Simulation summary

r2SCAN+U shifted to the HSE06 gap predicts that BaMnFeF₇ (space group C2/c, monoclinic) has a refractive index at long wavelengths of 1.59, an electronic permittivity of 2.54, a refractive index at 589 nm of 1.63, a birefringence at long wavelengths of 0.027, a birefringence at 589 nm of 0.050 and a Abbe number of 13.
r2SCAN+rVV10 shifted to the HSE06 gap gives Ge₄Se₉ (space group Pca2₁, orthorhombic) a refractive index at long wavelengths of 2.54, an electronic permittivity of 6.46, a refractive index at 589 nm of 2.78, a birefringence at long wavelengths of 0.240, a birefringence at 589 nm of 0.327 and an onset of direct absorption at 1 per μm of 2.47 eV.